Computed values

Crystal; Symmetry; Case; Theory; Remark; Result
zinc-blende GaP; F-43m; Li on Ga's site, net spin 1 μB at charge -1 and 0 μB at charge -2; DD-r2SCAN; "from an extrapolated curve; such values missed their lab check"; "structural relaxation energy of the q = -1 state from the atomic positions of the q = -2 state 0.11 eV; Huang–Rhys S of the final charge state -1 after a vertical transition at the geometry of charge state -2 6.4"
a-InGaZnO (In:Ga:Zn = 1:1:2); -; "Ga atom (bonded to 6 O; 3.65 Å from the defect) at interstitial H (charge +1; as a hydroxyl; nearest metals Zn at 2.5 Å, Zn at 2.5 Å, In at 2.7 Å, In at 2.7 Å and In at 2.7 Å)"; HSE06 on r2SCAN geometries; "such values missed their lab check; a learned potential made the glass; includes a lasting rearrangement of the glass"; ⁷¹Ga NMR quadrupolar coupling parameter C_Q 13.5 MHz
AlH(N(CH3)2)2/Al-terminated Ni2Al3(10-11); -; -; detailed balance with unit sticking on rev-vdW-DF2; this method missed its lab check on binding energies; "log10 of the desorption rate constant in s⁻¹ at 200 °C -13.7; log10 of the desorption rate constant in s⁻¹ at 300 °C -7.9; log10 of the desorption rate constant in s⁻¹ at 400 °C -3.8"
bare tetragonal SrTiO3(001), SrO-ended; -; ordered monolayer of the sulfonic acid C8H18O3S (R-SO3H → RSO3* + H*, R = octyl, H* on a surface anion), surface density 4.95 molecules per nm², 3 in each cell; rev-vdW-DF2; this kind of calculation missed its lab check; monolayer height, measured from the uncoated surface's highest atom to the molecules' highest atom with H omitted 12.0 Å
4H-SiC; P63mc; F on C's site next to vanadium (V, which isn't a vacancy) on Si's site, in its lowest form at each charge; DD-r2SCAN; not checked against measurements; "defect relaxation volume in charge state -1 at EF = E_VBM 10.1 Å^3; relaxation volume at charge -1, Fermi level at the bottom of the conduction band 9.6 Å^3; gradient of formation energy against tensile biaxial strain, (001) plane, charge -1, p-type limit (EF at VBM) 0 meV/%; lowest slope of formation energy vs. tensile strain among defect orientations, uniaxial stress along [100], charge -1, Fermi level at the valence band maximum -39 meV/%; formation energy change per unit tensile strain under [100] uniaxial stress, highest value over orientations, q = -1, EF at the valence band maximum 19 meV/%"
LaLuO3 with the perovskite structure; -; epitaxial (110) film, in-plane biaxial strain of +2%, orthorhombic Pnma; DFT-PBEsol; "not checked against measurements; 4f levels left out"; theoretical band-gap energy 4.51 eV
hexagonal boron nitride; -; interstitial hydrogen atom paired with a nitrogen vacancy, defect charge 0, lattice constants taken from experiment; DFT-r2SCAN; such values missed their lab check, which had only other elements; "B 1s initial-state CLS (binding-energy scale, perfect-crystal reference) of one atom at a distance of 1.2 Å from the defect centre -0.41 eV; initial-state B 1s core-level binding-energy shift relative to the perfect crystal, averaged over 2 atoms 1.8 Å from the defect center 0.66 eV; B 1s initial-state CLS (binding-energy scale, perfect-crystal reference) of one atom at a distance of 2.7 Å from the defect centre 0.07 eV; B 1s initial-state CLS (binding-energy scale, perfect-crystal reference) of one atom at a distance of 2.8 Å from the defect centre 0.07 eV; B 1s initial-state CLS (binding-energy scale, perfect-crystal reference) of one atom at a distance of 2.9 Å from the defect centre 0.00 eV; B 1s initial-state CLS (binding-energy scale, perfect-crystal reference) of one atom at a distance of 3.4 Å from the defect centre -0.20 eV"
thermal ALD of ZrSi2 on Si-terminated ZrSi2(021) (setting with c < a < b) by sequential exposure to ZrF4 and then Si3H8; -; doses: 10 Pa for 2 s then 100 Pa for 10 s, with 5 s purges; a mean-field microkinetic model on r2SCAN+rVV10//rev-vdW-DF2 (worse than guessing on published processes); "this model missed its lab check; some by-products' volatility is assumed"; "ALD window lower temperature limit, 50–400 °C scan 350 °C; highest temperature of the ALD window, scanned from 50 to 400 °C 400 °C"
interstitial fluorine just below the copper (110) surface; -; F areal density 1.8 nm⁻², energetically preferred site between 2.15 and 4.3 Å deep; rev-vdW-DF2; "a whole plane shifted sideways, so it may depend on the slab's size; metastable, as a structure with a displaced host atom lies lower"; "maximum atomic displacement d_max in the host 1.15 Å; host-lattice strain energy 2.20 eV"
SiHI2–H bond-breaking step SiH2I2* → SiHI2* + H* on Si-terminated NiSi2(111) with 1.7 PF3 nm⁻² preadsorbed; -; simulation cell of 1.15 nm² in the surface plane; rev-vdW-DF2; -; "silicon-hydrogen distance in the activated complex (bond being broken) 1.67 Å; TS imaginary mode frequency with a frozen slab (absolute value) 378 cm⁻¹; total net Bader charge of the adsorbed species in the TS geometry -0.21 e; ZPE difference between transition state and initial state -0.09 eV"
O2 interstitial in amorphous Ga-Zn oxide with a cation ratio of Ga:Zn = 5:1; -; Fermi level at the CBM, referenced to gas-phase O2; DD-PBE0; "a learned potential made the glass; not checked against measurements, and a related check on crystals missed; without dispersion"; "site-to-site standard deviation of the formation energy E_f in the 0 charge state (sites beside voids) 0.25 eV; site-to-site standard deviation of the formation energy E_f in the -1 charge state (sites beside voids) 0.37 eV; site-to-site standard deviation of the formation energy E_f in the -2 charge state (sites beside voids) 0.32 eV"
amorphous Ga-Zn oxide (Ga:Zn = 1:1); -; Ga atom (bonded to 4 O at 1.82 to 1.87 Å), defect-free, quenched sample 4; r2SCAN with semicore states; "such values missed their lab check; a learned potential made the glass"; ⁷¹Ga NMR quadrupolar coupling parameter C_Q -14.6 MHz
molybdenum phosphide (MoP); P-6m2; vacancy-mediated osmium diffusion, replacing phosphorus, with a phosphorus-site vacancy as its partner; DFT-r2SCAN; "this method missed its lab check; an upper bound"; extrinsic diffusion activation energy (fixed vacancy concentration) 1.28 eV
decomposition of surface-bound SiH2I2 to surface-bound SiHI2 and H on Si-terminated PtSi(011) (b < a < c) bearing an F precoverage of 10.1 per nm²; -; simulation cell of 1.58 nm² in the surface plane; harmonic transition-state theory on r2SCAN+rVV10//rev-vdW-DF2; "the same calculation in rev-vdW-DF2 missed its lab check on clean surfaces' barriers; the surface itself rearranges; the layer rearranges into a lower form than its reference; an adsorbed state may be short-lived; it may split as it lands; the layer has a lower arrangement that the search missed; counts from the reactant's rearranged layer; the top may be too high, as its layer is in a higher form than the reactant's; may include a further rebuilding of the surface"; "log10 k_fwd (s⁻¹) at 200 °C 9.6; log10 k_fwd (s⁻¹) at 300 °C 10.0; log10 k_fwd (s⁻¹) at 400 °C 10.2"
the transition state of the gas-phase ligand exchange Pt(CH3)3Cp + AlCl3 → Pt(CH3)2CpCl + Al(CH3)Cl2; -; singlet path; ωB97X-D3(BJ); -; "d(Al–C) of the forming bond 1.99 Å; Mayer bond order of the incipient Al···C bond 0.85"
the gas-phase abstraction Ti(N(CH3)2)2Cl2 + NH2 → Ti(CH3NCH2)(N(CH3)2)Cl2 + NH3; -; -; transition-state theory with Eckart tunneling on ωB97M-V//ωB97X-D3(BJ); not checked against measurements; "log10 of the reaction efficiency k/k_coll at 100 °C in the high-pressure limit -6.1; log10 of the reaction efficiency k/k_coll at 200 °C in the high-pressure limit -6.0; log10 of the reaction efficiency k/k_coll at 300 °C in the high-pressure limit -5.9; log10 of the reaction efficiency k/k_coll at 400 °C in the high-pressure limit -5.8"
H interstitial near the Al2O3–Si(001) interface; -; 0.0 Å into the amorphous Al2O3 from interface 2, the lower (001) face of Si against Al2O3, bonded to 1 Si at charge +1, bonded to 1 Si at charge -1; HISS; "one site in one model; shallow levels aren't counted"; "energetically favored charge state with EF at the VBM of silicon 1 e; stable charge state at the Si CBM -1 e"
ZrO2-on-SiO2 dielectric stack on the (001) surface of silicon; -; "O atom (bonded to 2 Si at 1.59 to 1.67 Å with an angle of 138°; 1.6 Å from the defect's centre; 0.1 Å into the Si from the Si/SiO2 interface at the channel's lower face) at a Si dangling bond (backed by two Si and one O) (charge +1; 1.0 Å into the Si from the Si/SiO2 interface at the channel's lower face) in a stack"; HSE06 ΔSCF; "atoms' shifts narrowly missed their lab check; one small model of the interface; includes this model's interface dipole"; shift in the oxygen 1s binding energy from its average in the interior of the amorphous SiO2 on the channel's upper face in the structure without the defect -0.45 eV
amorphous Al2O3 slab carrying 7.2 F atoms per nm² of surface; -; etch step *AlF + *O + HF(g) + HF(g) → *AlF-F + *O-H + HF(g) (HF splitting its H-F bond over AlF and O, with a second HF as the proton's relay), one Al at the site, pre-reaction Al–F 1.78 Å, Al–O 1.80/1.88/1.88/1.88 Å, 1.11 nm² supercell; r2SCAN+rVV10; "one patch of a glass that a learned potential made; one site of one small amorphous model; the surface is metastable, as it has a lower form"; "Al-F distance at the transition state (a bond that the reaction forms) 1.85 Å; F-H distance at the transition state (a bond that the reaction forms) 1.26 Å; O-H distance at the transition state (a bond that the reaction forms) 1.36 Å; F-H distance at the TS (shorter of the two bonds cleaved) 1.07 Å; transition-state F-H bond length, longer of the two bonds broken 1.08 Å; lower bound on the imaginary frequency of the transition state 312 cm⁻¹"
rhombohedral InGaZnO4 (R3m) with Sb substituting for 25% of the Ga (3.1×10²¹ dopants per cm³); -; crystal with Ga and Zn in separate layers, periodic array of neutral dopants, at the undoped r2SCAN lattice, a competing form, site symmetry 3m; DFT-r2SCAN; not checked against measurements; "energy relative to the preferred form with site symmetry m 0.80 eV; mean nearest-neighbour distance of antimony 2.122 Å; smallest interatomic separation between Sb and its nearest neighbors (NN) 2.055 Å; largest distance from Sb to a nearest neighbor 2.333 Å; Sb displacement from the substitutional site 0.11 Å"
the aqueous oxidation of the Si-Si bond of Si(OH)F-Si on an edge of a ten-atom cage cut from silicon and capped with H, as on a (100) face (a cluster model of silicon) by H2O2 with HF; -; 3 further explicit waters, etchant at 1 mol/L, its parts already together, multistep oxidation; r2SCAN-D4/SMD//B3LYP-D4; this method missed its lab check; "Gibbs free energy barrier at 25 °C (largest rise from the reactants or any preceding minimum) 45.0 kJ mol⁻¹; log10 of the pseudo-first-order Eyring rate constant per bond in s⁻¹ at 25 °C and 1 mol/L preassociated etchant 4.9"
gaseous S(OiPr)2; -; name: diisopropoxosulfur; binary-encounter-Bethe (BEB) theory on Hartree-Fock orbitals with an ωB97M-V threshold; not checked against measurements; "ionization rate constant Kiz for Maxwellian electrons at Te = 2 eV 4.9e-16 m³/s; ionization rate constant Kiz for Maxwellian electrons at Te = 3 eV 3.6e-15 m³/s; ionization rate constant Kiz for Maxwellian electrons at Te = 5 eV 2.4e-14 m³/s; ionization rate constant Kiz for Maxwellian electrons at Te = 10 eV 1.3e-13 m³/s"
SiO2(101) (α-cristobalite, single SiOH: 4.9 nm⁻²); -; "surface O atom (bonded to H and Si, and to Al of the adsorbate; donating an H bond to O; 0.1 Å below the adsorbate-free surface's top heavy atom) beside intact adsorbed AlEt2Cl, adsorbate coverage of 0.61 per nm²"; r2SCAN ΔSCF on r2SCAN+rVV10 geometries; its lab check passed, but had no case like this; "O 1s core-level binding energy (CLBE, from the surface's pre-adsorption vacuum level, aligned to one measured peak) 539.56 eV; EB(O 1s) − EB(substrate O 1s) 1.59 eV; O 1s core-level shift excluding final-state screening, relative to the same line of the substrate 1.43 eV; O 1s XPS shift due to final-state effects, measured from the substrate's own peak 0.16 eV"
gaseous BHEt2; -; name: diethylborane; binary-encounter-Bethe (BEB) theory on G0W0 levels//ωB97X-D3(BJ); not checked against measurements; "total ionization cross section at an incident electron energy of 100 eV 14.1 Å²; total ionization cross section at an incident electron energy of 200 eV 11.0 Å²; total ionization cross section at an incident electron energy of 500 eV 6.36 Å²; total ionization cross section at an incident electron energy of 1000 eV 3.83 Å²"
reactant complex (RC) for the ligand-exchange reaction AlH(CH3)2 + SiH(CH3)3 → AlH2(CH3) + Si(CH3)4 in the gas phase; -; spin multiplicity 1; PBE0-D3(BJ)//ωB97X-D3(BJ); not checked against measurements; 298 K enthalpy referenced to the isolated reactants -38.4 kJ mol⁻¹
TiN; Fm-3m; ordered alloy with C on 1 of 8 N sites, neutral Ti8N7C cell of symmetry Fm-3m, in tension along [100], other stresses relaxed; DFT-r2SCAN; -; "volume strain εV in tension at ε = 15% 10.0 %; volume strain εV in tension at ε = 17.5% 11.6 %; volume strain εV in tension at ε = 20% 13.3 %"
ordered Mg0.5Zn0.5O; Pmc2_1; cadmium at the zinc position, ordered alloy; DD-RSH-CAM; not converged with the cell's size; emission FWHM at 300 K for electron capture in charge state +1 0.68 eV
a-InGaZnO (In:Ga:Zn = 3:1:1); -; O atom (bonded to 3 In at 2.09 to 2.19 Å), sample 6, generated by quenching, no defect introduced; r2SCAN with semicore states; "such values missed their lab check; a learned potential made the glass"; ¹⁷O C_Q 4.20 MHz
N2H4* → NH2NH* + H* on Ir(111) precovered with 1.9 hfac nm⁻²; -; 1.61 nm² cell, hfac: hexafluoroacetylacetonate; harmonic transition-state theory on optB88-vdW//rev-vdW-DF2; "the same calculation in rev-vdW-DF2 missed its lab check on clean surfaces' barriers; the barrier may be too high, as the path starts above the reactants' lowest state"; "log10 k_fwd (s⁻¹) at 200 °C 2.7; log10 k_fwd (s⁻¹) at 300 °C 4.6; log10 k_fwd (s⁻¹) at 400 °C 5.9; log10 of the reverse reaction rate per site in s⁻¹ at unit coverages and 300 °C 4.2"
Rh(100) surface under thermal ALD of Rh with [RhCl(CO)2]2, O2 and H2 supplied in turn; -; doses: 10 Pa for 2 s then 100 Pa for 10 s then 100 Pa for 10 s, with 5 s purges; a mean-field microkinetic model on optB88-vdW//rev-vdW-DF2 (worse than guessing on published processes); "this model missed its lab check; the model has no sink for the precursor's carbon, so any that stays limits growth; no sign that the precursor is stable; saturation is unsure, as dense layers rebuild the surface"; highest temperature of the ALD window, scanned from 50 to 400 °C 225 °C
amorphous HfSiO4; -; reaction Si-O + H2S → Si-SH + H-O of one molecule with one Si-O bond, at one 1.61 Å bond picked for a low transition state and for a low product, with the attacked Si bonded to 4 O, and the leaving O to 1 Si and 1 Hf at an angle of 137° to the bond, at the transition state; r2SCAN+rVV10; "a learned potential made the glass; other bonds change too; the highest of 2 saddles; the attacked bond doesn't fully break; a higher saddle may lie on the way"; "net Bader charge of the silicon atom under attack 3.23 e; Bader charge on the leaving O atom -1.45 e; Bader charge on the S atom of the molecule -0.49 e; q_Bader(transferred H) 0.48 e"
stibnite Sb2S3; Pnma; interstitial Mg; DD-RSH-CAM; "a further charge may be stable; a lower state may be missing; this method missed its lab check"; "maximum stable charge state, q_max 2 e; lowest stable net charge 0.00 e"